First-principles data

crystal; case; functional; remark; result
single N-for-O substitution in a low-density model of amorphous InGaZnO4 at 4.75 g/cm³; O site with Ga–O = 1.82 Å and In–O = 2.07, 2.17 Å before defect formation; r2SCAN; "a learned potential made the glass; not checked against measurements, and a related check on crystals missed; the RPA puts such levels lower in energy; one site in one model"; (1+/1−) thermodynamic transition level below the conduction band edge 0.84 eV
amorphous SiO2 film surface with an areal OH density of 4.1/nm²; "reaction [C2H3O2]* + MoO2Br2 → Br* + [C2H3O2]MoO2Br at a full inhibitor layer of acetic acid (bound by AcOH + OH* → C2H3O2* + H2O; 3.4 per nm²), A = 1.45 nm², P = 10 Pa"; transition-state theory on r²SCAN+rVV10; "not checked against measurements; a higher saddle may lie on the way; an unconfirmed saddle; one patch of a glass that a learned potential made; the by-product is still bonded; the slab has a lower form; with estimated vibrations"; "log10(net TOF / s⁻¹) at 250 °C, without competing reactions -9.5; log10(net TOF / s⁻¹) at 400 °C, without competing reactions -7.6; log10(net TOF / s⁻¹) at 550 °C, without competing reactions -6.4"